First-principles data

With r2SCAN, we obtain for the (10-10) surface of C14 TiZn2 [P63/mmc] a work function of 4.41 eV.
Calculations on a (110)-oriented CoSeS surface [P2₁3] with r2SCAN yield a work function of 5.40 eV.
With r2SCAN+rVV10, we obtain for a (10-1)-oriented LiAuSe₂ surface [C2/m] a work function of 5.67 eV.
Calculations on the (10-10) surface of Mn3Ir [P63/mmc] with r2SCAN yield a work function of 4.27 eV.
With r2SCAN+rVV10, we obtain for a (023)-oriented HfTi₂N₄ surface [Cmcm] a work function of 5.83 eV.
Calculations on a (0001)-oriented Pr₅Sn₃ surface [P6₃/mcm] with r2SCAN yield a work function of 2.67 eV.
Calculations on a (010)-oriented CaCo₅P₃ surface [Cmcm] with r2SCAN yield a work function of 3.98 eV.
With r2SCAN, we obtain for a (01-18)-oriented Mg₃Rh₄Pb surface [R-3m] a work function of 4.25 eV.
With r2SCAN, we obtain for a (201)-oriented ScNi₄As₂ surface [P4₂/mnm] (spin polarisation off) a work function of 4.45 eV.
Calculations on a (20-3)-oriented Ho₃Fe₂Ge₄ surface [C2/m] with r2SCAN yield a work function of 3.68 eV.
Calculations on a (111)-oriented CsCl-type ScIr surface with r2SCAN yield a work function of 3.79 eV.
With r2SCAN, we obtain for a (131)-oriented Nb₃GaSi surface [Cmmm] a work function of 4.20 eV.